First-principles data

PBE+D3(BJ) gives ordered Sr₃Al₀.₅In₀.₅N₃ [No. 174] (remark: doubtful: it includes the strain energy of another functional's geometry) an energy relative to the composition-weighted average of Sr₃AlN₃ and Sr₃InN₃ in their P63/m forms of 5.938 meV atom⁻¹.